Within r²SCAN with HSE06 band edges, crystalline TaTi on amorphous HfO2 (remark: a learned potential made the glass; doubtful) is found to have a hole barrier of 4.337 eV. Within r²SCAN with HSE06 band edges, crystalline NiRe on amorphous Al2O3 with 4.5 O/nm² between them (remark: a learned potential made the glass; doubtful) is found to have a hole barrier of 3.118 eV. amorphous ZrO2 covered by BeCo was studied in r²SCAN with HSE06 band edges (remark: a learned potential made the glass; doubtful), where its hole barrier equals 3.743 eV. amorphous Ga0.8Al0.2O0.91N0.39 on 4H-SiC was studied in r²SCAN with hybrid band edges (remark: a learned potential made the glass), where its hole barrier equals 1.491 eV. Within r²SCAN with HSE06 band edges, amorphous HfO2 covered by largely disordered Ba3Re, with 7 O/nm² at the interface (remark: a learned potential made the glass; doubtful) is found to have a hole barrier of 4.52 eV. largely disordered BeTi on amorphous ZrO2 with 7 O/nm² between them was studied in r²SCAN with HSE06 band edges (remark: a learned potential made the glass; doubtful), where its hole barrier equals 4.235 eV. Within r²SCAN with HSE06 band edges, Pt3Au on amorphous SiO2 (remark: a learned potential made the glass; doubtful) is found to have a hole barrier of 4.119 eV. amorphous Al2O3 covered by crystalline V3NbC4 was studied in r²SCAN with HSE06 band edges (remark: a learned potential made the glass; doubtful), where its hole barrier equals 3.923 eV. amorphous ZrO2 covered by largely disordered Cd3Pb was studied in r²SCAN with HSE06 band edges (remark: a learned potential made the glass; doubtful), where its hole barrier equals 3.891 eV. an amorphous La0.9Ga0.1O1.5 gate dielectric on GaN was studied in r²SCAN with hybrid band edges (remark: a learned potential made the glass), where its hole barrier equals 0.337 eV. Within r²SCAN with hybrid band edges, an amorphous Al0.6Hf0.4O1.7 gate dielectric on GaN (remark: a learned potential made the glass) is found to have a hole barrier of 1.295 eV. Within r²SCAN with hybrid band edges, an amorphous Ti0.9Ta0.1O1.76N0.2 gate dielectric on GaN (remark: a learned potential made the glass) is found to have a hole barrier of 0.423 eV. Within r²SCAN with hybrid band edges, an amorphous Si0.6Zr0.4O1.45N0.36 gate dielectric on GaN (remark: a learned potential made the glass) is found to have a hole barrier of 0.404 eV. NbTi on amorphous HfSiO4 was studied in r²SCAN with HSE06 band edges (remark: a learned potential made the glass; doubtful), where its hole barrier equals 4.764 eV. Within r²SCAN with HSE06 band edges, amorphous HfO2 covered by crystalline Mo3TaN4, with 7 O/nm² at the interface (remark: a learned potential made the glass; doubtful) is found to have a hole barrier of 2.599 eV. amorphous HfO2 covered by In was studied in r²SCAN with HSE06 band edges (remark: a learned potential made the glass; doubtful), where its hole barrier equals 3.842 eV.